DFT results

* Pt2Bi3Te in P-3m1, No. 164: r2SCAN+rVV10 width of the hyperbolic region 0.00 eV, avg. Im ε_inter for λ from 800 to 2500 nm 47